Computed values

P for Ge in the film (site 5, with 3 Ti and 2 Si as neighbours) at a contact of amorphous Ti0.33(Si,Ge)0.67 on Si0.5Ge0.5, sample 3 by HSE06 + spin-orbit coupling -> energy change on segregation from the bulk -1.45 eV, change in electron barrier height (ΔΦB,n) 0.06 eV
P in a void of the film (site 3, with 1 Ti and 4 Si as neighbours) at a contact of amorphous Ti0.50Si0.50 on Si, sample 6 by r2SCAN (VASP, unrelaxed, k points: 4) -> energy change on segregation from the bulk 2.07 eV, change in electron barrier height (ΔΦB,n) -0.014 eV